Formula  Space group  Theory  Result
La2PdAgGe2  P-6m2  r2SCAN+SOC  formation energy per atom -0.9 eV atom⁻¹
BaSrLuBiO₆  No. 216  DFT (r2SCAN)  me* 0.32 m0